Computed values

Within r2SCAN on HSE06 geometries, Ta on Al's site in α-Al2O3 (space group R-3c) (charge +1, spin 1/2, about C1 symmetry) is found to have a net spin on all the Al atoms of 0.03 electrons, a net spin on all the O atoms of 0.26 electrons and a net spin on all the Ta atoms of 0.71 electrons. A S-for-N substitution neighboring a Zr-for-Al substitution in wurtzite aluminum nitride (space group P6$_3$mc) (-1 charge state, S = 1/2, symmetry close to C1) was studied in r2SCAN on HSE06 geometries (remark: the ground state is unsure), where its net spin on all the Al atoms equals 0.24 electrons, its net spin on all the N atoms equals 0.21 electrons, its net spin on all the S atoms equals 0.06 electrons and its net spin on all the Zr atoms equals 0.49 electrons.